Simulation summary

(101)-oriented alpha-cristobalite SiO2 with 4.9 Q3 Si-OH surface sites per nm², band of the symmetric N-C stretch of CH3 bonded to N (2 modes per cell) at the reacting site before the step O-Hf(C5H5)(NMe2)2* → O-HfH(C5H5)(NMe2)* + MeN=CH2 (earlier: HfCp(NMe2)3 binds at O-H and loses NMe2 as HNMe2), 1.6 nm² cell by rev-vdW-DF2 → mean length of the stretching bonds 1.463 Å